Simulation summary

Q: What does B2GP-PLYP-D3(BJ)//ωB97X-D3(BJ) give for gaseous WCl5(thf)⁻ (triplet, anion of: pentachloro(tetrahydrofuran)tungsten) (remark: the singlet is spin-contaminated, so the true gap is probably about twice this)?
A: The electronic energy of the singlet relative to the triplet is 0.33 eV.

Task: estimate the r2SCAN-D4//ωB97X-D3(BJ) result for gaseous Cu(Me-amd)2⁺ (triplet, cation of: bis(N,N'-dimethylacetamidinato)copper) (remark: the singlet is spin-contaminated, so the true gap is probably about twice this; a ground state's spin is unsure).
Answer: electronic energy of the singlet relative to the triplet -0.04 eV